r2SCAN predicts that an O atom (bonded to 2 Ga and 1 Zn; to 2 Ga and 2 Zn without the defect; 3.58 Å from the defect) at an O vacancy (charge +2; the missing O was bonded to 1 In, 1 Ga and 1 Zn; nearest metals Zn at 2.1 Å, In at 2.5 Å, Ga at 3.0 Å, Ga at 3.1 Å and Ga at 3.5 Å) in amorphous InGaZnO4 generated with a cooling rate of 270 K/ps (remark: not checked against measurements; a learned potential made the glass; without the cell's charged background, about 0.2 eV higher per unit of positive charge; with the core hole its sign may differ) has a ΔE_B(O 1s, initial state) with respect to the pristine-film O average of 0.54 eV and an O 1s binding energy shift without final-state effects, relative to the same atom in the absence of the defect of -0.30 eV.

r2SCAN predicts that an O atom (bonded to 1 In, 1 Ga and 1 Zn; 3.24 Å from the defect) at an O vacancy holding one H (charge +1; as H on metal; the missing O was bonded to 2 In, 1 Ga and 1 Zn; nearest metals In at 2.1 Å, In at 2.3 Å, Ga at 2.3 Å, Zn at 3.0 Å and Zn at 3.4 Å) in a-InGaZnO (In:Ga:Zn = 2:1:3) (remark: not checked against measurements; a learned potential made the glass; without the cell's charged background, about 0.2 eV higher per unit of positive charge; with the core hole its sign may differ) has a ΔE_B(O 1s, initial state) with respect to the pristine-film O average of -0.15 eV and an O 1s binding energy shift without final-state effects, relative to the same atom in the absence of the defect of 0.08 eV.